compound, space group, system, theory, volume [Å³ per atom]
LaLuK2F8, P4/mmm, "SL with (m, n) = (1, 1)", DFT (PBEsol), 15.7
Cs2MoI3Br3, P3m1, 1 + 1 superlattice, DFT (PBEsol), 37.3